Zr6RuSe (P-1) by DFT-PBEsol (remark: without LO-TO splitting) => highest phonon wavenumber at q = 0 (without LO–TO splitting) 319 1/cm
In2Al2PAs3 (Cmm2), +3% isotropic strain within the (001) plane by PBEsol+D3(BJ) => mean atomic volume 24.5 Å3/atom
HgSnBi2 (Fm-3m) by MACE-MPA-0 (machine-learned potential) (remark: without LO-TO splitting) => highest phonon wavenumber at q = 0 (without LO–TO splitting) 67 1/cm
Pb3SnTe3S (Cm) by DFT-HSE06 => calculated energy gap 0.92 eV